Simulation summary

PBEsol run on Ca₃SO₅ in #44 (remark: doubtful: the cell and its end members may not have kept one structure) finished: energy of mixing from CaO2 and CaS2 in the Immm structure = -27.66 meV/atom